Calculated properties

amorphous InZnO_x (In/Zn = 5/1), O atom (bonded to 3 In and 1 Zn at 1.92 to 2.50 Å), melt-quench model no. 2, without defects | HSE06 on r2SCAN geometries (remark: such values missed their lab check; a learned potential made the glass) | ¹⁷O quadrupole coupling C_Q (eQV_zz/h): -1.67 MHz
bare W(110), HfCl4 adsorbed on a full inhibitor layer of methanesulfonic acid (bound by MeSO3H → CH3SO3* + ½ H2; 6.1 per nm²), less one molecule per cell,, 1.48 nm² cell | r2SCAN+rVV10 (remark: not checked against measurements) | molecular adsorption energy, E(surface + molecule) − E(surface) − E(molecule): -1.28 eV
dissociation of adsorbed RhCl(PF3)2 into adsorbed Rh(PF3)2 and Cl on Cl-precovered Rh(111) (6.4 Cl atoms per nm²), surface cell area 1.57 nm² | harmonic transition-state theory on r2SCAN+rVV10//rev-vdW-DF2 (remark: the same calculation in rev-vdW-DF2 missed its lab check on clean surfaces' barriers; any barrier to entering the layer is left out; the slab's lower magnetic state isn't used; may be too fast, as any rise to the separated fragments isn't counted) | log10 of the reactive sticking probability at 300 °C, assuming no blocking by the layer: 0.0
monoclinic HfO2, N substituting for O, -1 charge state, on the oxygen site with 4 hafnium neighbors between 2.14 and 2.25 Å | r2SCAN (remark: such values missed their lab check) | ΔEB(O 1s) relative to the perfect crystal (initial state, mean of 2 atoms 3.6 Å from the defect centre): -0.22 eV | initial-state O 1s core-level binding energy shift relative to the pristine crystal for an atom 4.0 Å from the defect center: -0.30 eV | initial-state O 1s core-level binding energy shift relative to the pristine crystal for an atom 4.3 Å from the defect center: -0.34 eV